DFT results

With transition-state theory on rev-vdW-DF2//r²SCAN+rVV10 (no better than guessing on published processes), we obtain for the initial uptake of MoCl5 after the inhibitor 1-octanethiol (100 Pa; a layer with a one-molecule gap in each cell wherever it stays) on bare Mo(110) versus amorphous Si3N4 with surface densities of 4.3 nm⁻² NH2 and 4.3 nm⁻² NH (precursor partial pressure 10 Pa) (remark: this method missed its lab check on sticking probabilities; first steps on ideal surfaces, not a film's selectivity; one patch of a glass that a learned potential made; the limits are for a further step that takes 1 s or no time; the slab has a lower form; this approach missed its lab check on selectivity; uptake on Mo(110) is rough; uptake on Si3N4 may be too high) a lower bound on log10(r_uptake on Mo(110) / r_uptake on Si3N4) at 550 °C of -4.7 and an upper end of the range of log10(rate on Mo(110) / rate on Si3N4) for uptake at 550 °C of -3.6.